Calculated properties

ordered In0.25Al0.75As [P-43m] / r2SCAN+rVV10 / modulus of elasticity in shear: 40 GPa / Young's modulus E: 101 GPa
Ti3Pd2CdO [Fd-3m] / r²SCAN / modulus of elasticity in shear: 51 GPa / Young's modulus E: 139 GPa
VFeCoBe [F-43m] / r²SCAN / modulus of elasticity in shear: 156 GPa / Young's modulus E: 386 GPa
MgInGaTe2Se2 [P1] / r2SCAN+rVV10 / modulus of elasticity in shear: 17 GPa / Young's modulus E: 44 GPa
Lu2Sc6MgIr9 [R-3] / r²SCAN / modulus of elasticity in shear: 82 GPa / Young's modulus E: 213 GPa
In4Bi3Sb [P-43m] / r2SCAN+rVV10 / modulus of elasticity in shear: 18 GPa / Young's modulus E: 47 GPa
ordered Ge0.5Si0.5OsS2 [P1] / r²SCAN / modulus of elasticity in shear: 97 GPa / Young's modulus E: 234 GPa
MgGe3Se4 [R3m] / r2SCAN+rVV10 / modulus of elasticity in shear: 33 GPa / Young's modulus E: 80 GPa
InSbSe [Pnma] / r2SCAN+rVV10 / modulus of elasticity in shear: 18 GPa / Young's modulus E: 45 GPa
wakefieldite (YVO4) / r²SCAN / modulus of elasticity in shear: 53 GPa / Young's modulus E: 141 GPa [measured: Young's modulus 133 GPa]
B1 AlN / r2SCAN+rVV10 / modulus of elasticity in shear: 243 GPa / Young's modulus E: 565 GPa [measured: AlN (P63mc): shear modulus 131 GPa; AlN (phase not stated): Young's modulus 352 GPa (ceramic, 298 K, dense single-phase)]
Cu3Ga [P6_3/mmc] / r²SCAN / modulus of elasticity in shear: 51 GPa / Young's modulus E: 137 GPa